DFT results

Formula & Symmetry & Theory & Remark & Formation energy referenced to the P312 phases of RbCdSbCl$_{6}$ and RbCdSbBr$_{6}$ [meV atom⁻¹] \\
\hline
Br$_{5}$CdClRbSb & #1 & rSCAN & doubtful: it includes the strain energy of another functional's geometry & -0.608 \\